AgSnTe3 [C2/m]; r²SCAN+rVV10; Fermi-level density of states g(EF) in the presence of SOC: 0.15 per eV per atom